Si (Fd-3m, No. 227), manganese replacing silicon at the Frank partial dislocation bordering an inserted extra plane, Burgers vector 1/3⟨111⟩, line along ⟨110⟩, fault plane (111), core structure: 5/7 ring, with every atom fourfold, one defect per 15.4 Å of line by DFT-r2SCAN -> distance from Mn to its nearest atom (in the bulk, charge 0) 2.41 Å, Löwdin charge of Mn (in the bulk, charge 0) 0.85 e, Hirshfeld moment of Mn (in the bulk, charge 0) 3.49 μB, relaxation volume (in the bulk, charge 0) 2.8 Å³
gallium arsenide (GaAs) (F-43m, No. 216), Mn_Ga at the Ga core of the Lomer edge dislocation, Burgers vector 1/2⟨110⟩, line along ⟨110⟩, glide plane (001), core structure: 5/7 ring, one defect per 16.0 Å of line by DFT-r2SCAN (remark: the crystal between the cell's cores is strongly sheared) -> distance from Mn to its nearest atom (in the bulk, charge -1) 2.49 Å, Löwdin charge of Mn (in the bulk, charge -1) 1.06 e, Hirshfeld moment of Mn (in the bulk, charge -1) 4.35 μB